{"compound": "InRh2Ba", "system": "thin film exposing the (10-10) face, about 12 Å thick (on the ordered crystal's own axes), with Co for the outermost Rh", "method": "DFT (r2SCAN)", "net magnetic moment μ [Bohr magnetons per atom]": 0.46}
{"compound": "cubic Au2Si", "space_group": "Fm-3m", "method": "DFT (r2SCAN)", "unit cell dimension a [Å]": 5.988}
{"compound": "trigonal NiRu", "space_group": "P3m1", "system": "(11-20) slab, 6.6 Å film", "method": "HISS", "calculated band-gap energy [eV]": 0.00}
{"compound": "monoclinic Mn2PbI6", "space_group": "C2/m", "method": "r2SCAN+rVV10", "remark": "doubtful", "hole effective mass (harmonic mean over directions) [m₀]": 0.902}
{"compound": "wurtzite-stannite HgCu2SiS4", "system": "Fe_Cu defect, 1 in 8", "method": "DFT (r2SCAN)", "total spin moment per cell [μB]": 3.074, "maximum spin magnetic moment on a single atom [μB]": 2.780}
{"compound": "tetragonal ordered Hf0.2Ti0.8C", "space_group": "I4/m", "method": "hybrid DFT (HSE06)", "D(E) averaged from about 0.4 eV below to about 0.4 eV above E_F [states/eV per atom]": 0.102}
{"compound": "orthorhombic Al6CoRh2Ru3", "space_group": "Immm", "system": "(001) slab, 18.8 Å film", "method": "hybrid DFT (HSE06)", "remark": "doubtful: it includes the strain energy of another functional's geometry", "surface energy γ [J m⁻²]": 2.43}
{"compound": "tetragonal ZnIr3V2", "space_group": "P4/mmm", "system": "Cu_Zn defect, 1 in 4", "method": "DFT (PBEsol)", "D(E) averaged from about 0.4 eV below to about 0.4 eV above E_F [states/eV per atom]": 0.875}
{"compound": "NbW3Mo2C3", "space_group": "P3m1", "system": "Ti substituting for Nb, 1 in 4", "method": "hybrid DFT (HSE06)", "energy of substitution [eV]": -0.69}
{"compound": "rhombohedral Fe3MnHf2", "space_group": "R-3m", "method": "BEEF-vdW", "D(E) averaged from about 0.4 eV below to about 0.4 eV above E_F [states/eV per atom]": 0.905, "electron spin polarization in an energy window around E_F [%]": 10.57, "maximum spin magnetic moment on a single atom [μB]": 1.782}
{"compound": "NbFe2Pd9", "space_group": "P4/mmm", "system": "neutral B interstitial, 48-atom cell, from the pure elements", "method": "SOGGA", "remark": "not the ground state; doubtful: it includes the strain energy of another functional's geometry", "ΔE_f [eV]": -0.09}
{"compound": "orthorhombic Al2CuIr", "space_group": "Cmme", "method": "hybrid DFT (HSE06)", "D(E) averaged from about 0.4 eV below to about 0.4 eV above E_F [states/eV per atom]": 0.062}